Calculated properties

Formula	Space group	Case	Functional	Remark	Result
Cd₃AgAu₃Co	P4mm, no. 99	-	DFT-PBE	-	density of states within about 0.2 eV of the Fermi level 0.557 states/eV per atom; spin polarisation near the Fermi level -47.58 %; largest spin moment on one atom 1.510 μB
BiSbTe₃	R3m, no. 160	under 8 GPa pressure	DFT-PBEsol	-	density of states within about 0.2 eV of the Fermi level 0.514 states/eV per atom
Re₂SeTe₃	P3m1, no. 156	-	DFT-PBEsol	-	density of states within about 0.2 eV of the Fermi level 0.907 states/eV per atom; spin polarisation near the Fermi level 15.74 %; largest spin moment on one atom 0.542 μB
Ni₄GeSi₃	R3, no. 146	+2.4% biaxial strain in (0001), no Poisson relaxation	DFT-r2SCAN	-	density of states within about 0.2 eV of the Fermi level 0.346 states/eV per atom; energy relative to the unstrained cell 15.90 meV/atom; mean in-plane stress, positive in tension 8.615 GPa
Re₂SSe₃	P3m1, no. 156	using the W₂SSe₃ cell parameters	r2SCAN+rVV10	-	density of states within about 0.2 eV of the Fermi level 0.812 states/eV per atom
Pb₂CGe	Cm, no. 8	-	DFT-PBE	-	density of states within about 0.2 eV of the Fermi level 0.156 states/eV per atom
GaInO₂	R3m, no. 160	-	r2SCAN+rVV10	-	density of states within about 0.2 eV of the Fermi level 0.108 states/eV per atom
WNb	Cmme, no. 67	-	PW91	-	density of states within about 0.2 eV of the Fermi level 0.641 states/eV per atom
TiNb	Pm3̄m, no. 221	using the NbRu cell parameters	DFT-PBEsol	-	density of states within about 0.2 eV of the Fermi level 1.663 states/eV per atom; mean Fermi velocity 4.496 10⁵ m/s
In₂NAs	P4̄m2, no. 115	using the In₂NP cell parameters	DFT-PBEsol	doubtful	density of states within about 0.2 eV of the Fermi level 0.138 states/eV per atom
α-tungsten carbide	-	-3% biaxial strain parallel to (0001)	PBEsol+SOC	-	density of states within about 0.2 eV of the Fermi level 0.138 states/eV per atom
SnHfS₄	Cmmm, no. 65	uniaxial strain ε = -1.5% along [100]	rev-vdW-DF2	-	density of states within about 0.2 eV of the Fermi level 0.078 states/eV per atom